Computed values

According to r²SCAN, an O atom (bonded to 2 In, 1 Ga and 1 Zn; 3.13 Å from the defect) at an O vacancy (charge 0; the missing O was bonded to 3 In; nearest metals In at 1.7 Å, In at 1.9 Å, In at 2.0 Å, Zn at 3.1 Å and Zn at 3.4 Å) in underdense amorphous InGaZnO4 of density 4.75 g/cm³ (remark: such values missed their lab check; a learned potential made the glass; the sign means little, as η is near 1) has a ¹⁷O QCC (C_Q) of 1.97 MHz and a η (EFG) of 0.93.